Simulation summary

HSE06 predicts that indium molybdate in Pbcn has a magnetization M of 0.00 μ_B/atom. HSE06 predicts that KCuZrSe3 in Cmcm has a magnetization M of 0.00 μ_B/atom. r²SCAN predicts that InSnO₂ (indium tin oxide) in R3̄m has a magnetization M of 0.00 μ_B/atom. SCAN predicts that Ba₃AlO (barium aluminum oxide) in Imma (remark: the magnetic order is undecided) has a magnetization M of 0.00 μ_B/atom. r2SCAN+U gives Cu(NO3)2 in Cmc21 a magnetization M of 0.00 μ_B/atom. r2SCAN+rVV10 predicts that Na2Ni4CuSn3 in I4/mmm has a magnetization M of 0.00 μ_B/atom. r2SCAN+rVV10 gives Mg₂FeRu(P₂O₇)₂ in P1̄ (remark: the magnetic order is undecided) a magnetization M of 0.00 μ_B/atom. r²SCAN gives CaTi₄SnGe₂O₁₂ in Pmmn a magnetization M of 0.00 μ_B/atom. r²SCAN gives H₃P₅O₉ in P1̄ a magnetization M of 0.00 μ_B/atom. r²SCAN predicts that Mn₃Al₂B₄ (manganese aluminum boride) in Immm has a magnetization M of 0.00 μ_B/atom. r2SCAN+rVV10 gives MgPtBi intermetallic in F4̄3m a magnetization M of 0.00 μ_B/atom. r2SCAN+rVV10 predicts that AgHg2 in P63/mmc has a magnetization M of 0.00 μ_B/atom. PBEsol predicts that B2 rubidium bromide has a magnetization M of 0.00 μ_B/atom. r²SCAN predicts that Tb4Ru7Si6 in Im-3m (remark: 4f moments left out) has a magnetization M of 0.00 μ_B/atom. r2SCAN+U+rVV10 gives CuSO4 in Pnma a magnetization M of 0.00 μ_B/atom. PBEsol gives Sr₅ZrNb₃Te₆ (strontium zirconium niobium telluride) in I4/mmm a magnetization M of 0.00 μ_B/atom. r2SCAN+rVV10 predicts that BiO2 in Pna21 has a magnetization M of 0.00 μ_B/atom. r²SCAN predicts that PaMn2 in Cmcm has a magnetization M of 0.70 μ_B/atom. r2SCAN+rVV10 predicts that KSr₂Ni₅Ge₅ (potassium strontium nickel germanide) in P4/nmm has a magnetization M of 0.00 μ_B/atom. r²SCAN predicts that Sr₂ZnO₃ (strontium zinc oxide) in Imm2 has a magnetization M of 0.00 μ_B/atom. r²SCAN predicts that Ta3W2In in P4/nmm has a magnetization M of 0.00 μ_B/atom. r²SCAN predicts that Cs₃Ti₈O₁₆ (cesium titanium oxide) in C2/m (remark: the magnetic order is undecided) has a magnetization M of 0.00 μ_B/atom. r²SCAN predicts that Zr₆C₃Bi₂H₄ in R3̄m has a magnetization M of 0.00 μ_B/atom. r²SCAN predicts that VRuBe₂ intermetallic in I4/mmm has a magnetization M of 0.00 μ_B/atom. r2SCANh predicts that Mg₁₅AlSi₁₅BAs₂₄P₈ in P1 has a magnetization M of 0.00 μ_B/atom. r²SCAN predicts that D019 WCo₃ in P6₃/mmc has a magnetization M of 0.00 μ_B/atom. r2SCAN+rVV10 gives SrCaY2F10 in I4/mmm a magnetization M of 0.00 μ_B/atom. r²SCAN gives Pd₃Te₂ (palladium telluride) in R32 a magnetization M of 0.00 μ_B/atom. r²SCAN predicts that Sr3GeI2 in C2/m has a magnetization M of 0.00 μ_B/atom. r²SCAN gives Ti₃C₂N in Immm a magnetization M of 0.00 μ_B/atom. PBEsol predicts that TaNbAu in P4/nmm has a magnetization M of 0.00 μ_B/atom. r2SCAN+rVV10 gives Mg₂CdO₃ (magnesium cadmium oxide) in P3̄m1 a magnetization M of 0.00 μ_B/atom.